DFT results

Within CCSD(T)//ωB97X-D3(BJ), the gas-phase dissociative ionization e⁻ + ZnEt(OH) → ZnEt⁺ + OH + 2 e⁻ (remark: not checked against measurements) is found to have a thermochemical threshold Eth(0 K) of 11.41 eV.

Within PBE0-D3(BJ)//ωB97X-D3(BJ), the gas-phase dissociative electron attachment e⁻ + MoCl5(OMe2) → MoCl5⁻ + Me2O (remark: not checked against measurements) is found to have a thermochemical threshold Eth(0 K) of -3.49 eV.

the gas-phase dissociative ionization e⁻ + SiMe2(OSiMe3)2 → SiMe2(OSiMe3) + OSiMe3⁺ (rearranged) + 2 e⁻ (parent molecule: octamethyltrisiloxane) was studied in r2SCAN-D4//ωB97X-D3(BJ) (remark: not checked against measurements), where its thermochemical threshold Eth(0 K) equals 11.87 eV.

gas-phase dissociative attachment (e + SnH2(OH)2 → OH⁻ + SnH2(OH)) was studied in B2GP-PLYP-D3(BJ)//ωB97X-D3(BJ) (remark: not checked against measurements), where its thermochemical threshold Eth(0 K) equals 2.21 eV.